{"formula": "NaZnGaAl2P4", "sg": "R3m", "case": "temperature: 300", "xc": "Boltzmann equation in PET-MAD, on a structure that the potential relaxed and DFT didn't", "off-diagonal share of the lattice thermal conductivity at 300 K in an MLIP-based BTE calculation [%]": 2.25, "4ph share of the total scattering rate of heat-carrying phonons at 300 K (phonon BTE with an ML potential) [%]": 14.2, "Λ at κ_cum/κ_L = 0.5 (MLP-based phonon BTE, 300 K) [nm]": 16.3, "κ_ph(300 K) along a from Boltzmann transport with a machine-learned force field [W/mK]": 9.19, "phononic thermal conductivity κ_ph parallel to the crystallographic b axis at 300 K from the BTE with a machine learning potential (MLP) [W/mK]": 9.19, "c-axis κ_lat at 300 K from Boltzmann transport with a machine-learned force field [W/mK]": 1.09}
{"formula": "GaO", "sg": "Cmc21", "case": "temperature: 300", "xc": "Boltzmann equation in PET-MAD, on a structure that the potential relaxed and DFT didn't", "off-diagonal share of the lattice thermal conductivity at 300 K in an MLIP-based BTE calculation [%]": 1.03, "4ph share of the total scattering rate of heat-carrying phonons at 300 K (phonon BTE with an ML potential) [%]": 12.3, "Λ at κ_cum/κ_L = 0.5 (MLP-based phonon BTE, 300 K) [nm]": 69.1, "κ_ph(300 K) along a from Boltzmann transport with a machine-learned force field [W/mK]": 12.41, "phononic thermal conductivity κ_ph parallel to the crystallographic b axis at 300 K from the BTE with a machine learning potential (MLP) [W/mK]": 18.95, "c-axis κ_lat at 300 K from Boltzmann transport with a machine-learned force field [W/mK]": 19.38}
{"formula": "Ca7Al2Si2Te6", "sg": "P-3m1", "case": "temperature: 300", "xc": "Boltzmann equation in PET-MAD, on a structure that the potential relaxed and DFT didn't", "off-diagonal share of the lattice thermal conductivity at 300 K in an MLIP-based BTE calculation [%]": 6.69, "4ph share of the total scattering rate of heat-carrying phonons at 300 K (phonon BTE with an ML potential) [%]": 7.6, "Λ at κ_cum/κ_L = 0.5 (MLP-based phonon BTE, 300 K) [nm]": 33.2, "κ_ph(300 K) along a from Boltzmann transport with a machine-learned force field [W/mK]": 4.12, "phononic thermal conductivity κ_ph parallel to the crystallographic b axis at 300 K from the BTE with a machine learning potential (MLP) [W/mK]": 4.12, "c-axis κ_lat at 300 K from Boltzmann transport with a machine-learned force field [W/mK]": 2.72}
{"formula": "BeZn2SiAs2Se2", "sg": "P-4m2", "case": "temperature: 300", "xc": "Boltzmann equation in PET-MAD, on a structure that the potential relaxed and DFT didn't", "off-diagonal share of the lattice thermal conductivity at 300 K in an MLIP-based BTE calculation [%]": 0.29, "4ph share of the total scattering rate of heat-carrying phonons at 300 K (phonon BTE with an ML potential) [%]": 7.3, "Λ at κ_cum/κ_L = 0.5 (MLP-based phonon BTE, 300 K) [nm]": 135.4, "κ_ph(300 K) along a from Boltzmann transport with a machine-learned force field [W/mK]": 24.60, "phononic thermal conductivity κ_ph parallel to the crystallographic b axis at 300 K from the BTE with a machine learning potential (MLP) [W/mK]": 24.60, "c-axis κ_lat at 300 K from Boltzmann transport with a machine-learned force field [W/mK]": 16.88}
{"formula": "Cu2CdTiS4", "sg": "P-42m", "case": "temperature: 300", "xc": "Boltzmann equation in PET-MAD, on a structure that the potential relaxed and DFT didn't", "off-diagonal share of the lattice thermal conductivity at 300 K in an MLIP-based BTE calculation [%]": 5.76, "4ph share of the total scattering rate of heat-carrying phonons at 300 K (phonon BTE with an ML potential) [%]": 13.5, "Λ at κ_cum/κ_L = 0.5 (MLP-based phonon BTE, 300 K) [nm]": 49.3, "κ_ph(300 K) along a from Boltzmann transport with a machine-learned force field [W/mK]": 2.44, "phononic thermal conductivity κ_ph parallel to the crystallographic b axis at 300 K from the BTE with a machine learning potential (MLP) [W/mK]": 2.44, "c-axis κ_lat at 300 K from Boltzmann transport with a machine-learned force field [W/mK]": 1.11}
{"formula": "Cu2BeGeS4", "sg": "I-4", "case": "temperature: 300, grain: 20", "xc": "Boltzmann equation in PET-MAD, on a structure that the potential relaxed and DFT didn't", "off-diagonal share of the lattice thermal conductivity at 300 K in an MLIP-based BTE calculation [%]": 2.00, "4ph share of the total scattering rate of heat-carrying phonons at 300 K (phonon BTE with an ML potential) [%]": 11.0, "Λ at κ_cum/κ_L = 0.5 (MLP-based phonon BTE, 300 K) [nm]": 129.5, "κ_ph(300 K) along a from Boltzmann transport with a machine-learned force field [W/mK]": 6.83, "phononic thermal conductivity κ_ph parallel to the crystallographic b axis at 300 K from the BTE with a machine learning potential (MLP) [W/mK]": 6.83, "c-axis κ_lat at 300 K from Boltzmann transport with a machine-learned force field [W/mK]": 6.93}
{"formula": "BaSr4MgSiTe4", "sg": "P4/nmm", "case": "temperature: 300", "xc": "Boltzmann equation in PET-MAD, on a structure that the potential relaxed and DFT didn't", "off-diagonal share of the lattice thermal conductivity at 300 K in an MLIP-based BTE calculation [%]": 4.04, "4ph share of the total scattering rate of heat-carrying phonons at 300 K (phonon BTE with an ML potential) [%]": 11.3, "Λ at κ_cum/κ_L = 0.5 (MLP-based phonon BTE, 300 K) [nm]": 23.1, "κ_ph(300 K) along a from Boltzmann transport with a machine-learned force field [W/mK]": 6.22, "phononic thermal conductivity κ_ph parallel to the crystallographic b axis at 300 K from the BTE with a machine learning potential (MLP) [W/mK]": 6.22, "c-axis κ_lat at 300 K from Boltzmann transport with a machine-learned force field [W/mK]": 1.79}
{"formula": "CaCo2O4", "sg": "P2/m", "case": "temperature: 300", "xc": "Boltzmann equation in PET-MAD, on a structure that the potential relaxed and DFT didn't", "off-diagonal share of the lattice thermal conductivity at 300 K in an MLIP-based BTE calculation [%]": 0.78, "4ph share of the total scattering rate of heat-carrying phonons at 300 K (phonon BTE with an ML potential) [%]": 3.8, "Λ at κ_cum/κ_L = 0.5 (MLP-based phonon BTE, 300 K) [nm]": 24.7, "κ_ph(300 K) along a from Boltzmann transport with a machine-learned force field [W/mK]": 26.58, "phononic thermal conductivity κ_ph parallel to the crystallographic b axis at 300 K from the BTE with a machine learning potential (MLP) [W/mK]": 32.68, "c-axis κ_lat at 300 K from Boltzmann transport with a machine-learned force field [W/mK]": 12.30}
{"formula": "BeCdSi2P4", "sg": "I-4", "case": "temperature: 300", "xc": "Boltzmann equation in PET-MAD, on a structure that the potential relaxed and DFT didn't", "off-diagonal share of the lattice thermal conductivity at 300 K in an MLIP-based BTE calculation [%]": 0.31, "4ph share of the total scattering rate of heat-carrying phonons at 300 K (phonon BTE with an ML potential) [%]": 5.6, "Λ at κ_cum/κ_L = 0.5 (MLP-based phonon BTE, 300 K) [nm]": 235.3, "κ_ph(300 K) along a from Boltzmann transport with a machine-learned force field [W/mK]": 20.72, "phononic thermal conductivity κ_ph parallel to the crystallographic b axis at 300 K from the BTE with a machine learning potential (MLP) [W/mK]": 20.72, "c-axis κ_lat at 300 K from Boltzmann transport with a machine-learned force field [W/mK]": 17.23}
{"formula": "TlGe2Te3", "sg": "P-31m", "case": "temperature: 300", "xc": "Boltzmann equation in PET-MAD, on a structure that the potential relaxed and DFT didn't", "off-diagonal share of the lattice thermal conductivity at 300 K in an MLIP-based BTE calculation [%]": 25.54, "4ph share of the total scattering rate of heat-carrying phonons at 300 K (phonon BTE with an ML potential) [%]": 14.2, "Λ at κ_cum/κ_L = 0.5 (MLP-based phonon BTE, 300 K) [nm]": 13.6, "κ_ph(300 K) along a from Boltzmann transport with a machine-learned force field [W/mK]": 0.52, "phononic thermal conductivity κ_ph parallel to the crystallographic b axis at 300 K from the BTE with a machine learning potential (MLP) [W/mK]": 0.52, "c-axis κ_lat at 300 K from Boltzmann transport with a machine-learned force field [W/mK]": 0.32}
{"formula": "Ca2Mg2AlON3", "sg": "P3m1", "case": "temperature: 300, grain: 20", "xc": "Boltzmann equation in PET-MAD, on a structure that the potential relaxed and DFT didn't", "off-diagonal share of the lattice thermal conductivity at 300 K in an MLIP-based BTE calculation [%]": 2.40, "4ph share of the total scattering rate of heat-carrying phonons at 300 K (phonon BTE with an ML potential) [%]": 5.5, "Λ at κ_cum/κ_L = 0.5 (MLP-based phonon BTE, 300 K) [nm]": 23.3, "κ_ph(300 K) along a from Boltzmann transport with a machine-learned force field [W/mK]": 15.53, "phononic thermal conductivity κ_ph parallel to the crystallographic b axis at 300 K from the BTE with a machine learning potential (MLP) [W/mK]": 15.53, "c-axis κ_lat at 300 K from Boltzmann transport with a machine-learned force field [W/mK]": 7.42}
{"formula": "LiBO2", "sg": "Pmc21", "case": "temperature: 300, grain: 20", "xc": "Boltzmann equation in PET-MAD, on a structure that the potential relaxed and DFT didn't", "off-diagonal share of the lattice thermal conductivity at 300 K in an MLIP-based BTE calculation [%]": 0.43, "4ph share of the total scattering rate of heat-carrying phonons at 300 K (phonon BTE with an ML potential) [%]": 4.9, "Λ at κ_cum/κ_L = 0.5 (MLP-based phonon BTE, 300 K) [nm]": 67.3, "κ_ph(300 K) along a from Boltzmann transport with a machine-learned force field [W/mK]": 107.62, "phononic thermal conductivity κ_ph parallel to the crystallographic b axis at 300 K from the BTE with a machine learning potential (MLP) [W/mK]": 21.45, "c-axis κ_lat at 300 K from Boltzmann transport with a machine-learned force field [W/mK]": 61.28}
{"formula": "Ba2CaSb2", "sg": "Pnma", "case": "temperature: 300", "xc": "Boltzmann equation in PET-MAD, on a structure that the potential relaxed and DFT didn't", "off-diagonal share of the lattice thermal conductivity at 300 K in an MLIP-based BTE calculation [%]": 33.00, "4ph share of the total scattering rate of heat-carrying phonons at 300 K (phonon BTE with an ML potential) [%]": 15.0, "Λ at κ_cum/κ_L = 0.5 (MLP-based phonon BTE, 300 K) [nm]": 5.4, "κ_ph(300 K) along a from Boltzmann transport with a machine-learned force field [W/mK]": 0.36, "phononic thermal conductivity κ_ph parallel to the crystallographic b axis at 300 K from the BTE with a machine learning potential (MLP) [W/mK]": 0.57, "c-axis κ_lat at 300 K from Boltzmann transport with a machine-learned force field [W/mK]": 0.46}
{"formula": "FeSn2SbO8", "sg": "Immm", "case": "temperature: 300", "xc": "Boltzmann equation in PET-OMat, on a structure that the potential relaxed and DFT didn't", "off-diagonal share of the lattice thermal conductivity at 300 K in an MLIP-based BTE calculation [%]": 1.59, "4ph share of the total scattering rate of heat-carrying phonons at 300 K (phonon BTE with an ML potential) [%]": 3.4, "Λ at κ_cum/κ_L = 0.5 (MLP-based phonon BTE, 300 K) [nm]": 65.4, "κ_ph(300 K) along a from Boltzmann transport with a machine-learned force field [W/mK]": 21.20, "phononic thermal conductivity κ_ph parallel to the crystallographic b axis at 300 K from the BTE with a machine learning potential (MLP) [W/mK]": 20.03, "c-axis κ_lat at 300 K from Boltzmann transport with a machine-learned force field [W/mK]": 28.91}
{"formula": "MgCdS2", "sg": "Pmc21", "case": "temperature: 300", "xc": "Boltzmann equation in PET-MAD, on a structure that the potential relaxed and DFT didn't", "off-diagonal share of the lattice thermal conductivity at 300 K in an MLIP-based BTE calculation [%]": 2.35, "4ph share of the total scattering rate of heat-carrying phonons at 300 K (phonon BTE with an ML potential) [%]": 13.3, "Λ at κ_cum/κ_L = 0.5 (MLP-based phonon BTE, 300 K) [nm]": 55.0, "κ_ph(300 K) along a from Boltzmann transport with a machine-learned force field [W/mK]": 9.27, "phononic thermal conductivity κ_ph parallel to the crystallographic b axis at 300 K from the BTE with a machine learning potential (MLP) [W/mK]": 3.70, "c-axis κ_lat at 300 K from Boltzmann transport with a machine-learned force field [W/mK]": 8.11}
{"formula": "lanthanum(III) tungstate", "sg": "C2/c", "case": "temperature: 300", "xc": "Boltzmann equation in PET-MAD, on a structure that the potential relaxed and DFT didn't", "off-diagonal share of the lattice thermal conductivity at 300 K in an MLIP-based BTE calculation [%]": 30.73, "4ph share of the total scattering rate of heat-carrying phonons at 300 K (phonon BTE with an ML potential) [%]": 9.2, "Λ at κ_cum/κ_L = 0.5 (MLP-based phonon BTE, 300 K) [nm]": 8.4, "κ_ph(300 K) along a from Boltzmann transport with a machine-learned force field [W/mK]": 1.29, "phononic thermal conductivity κ_ph parallel to the crystallographic b axis at 300 K from the BTE with a machine learning potential (MLP) [W/mK]": 1.19, "c-axis κ_lat at 300 K from Boltzmann transport with a machine-learned force field [W/mK]": 1.11}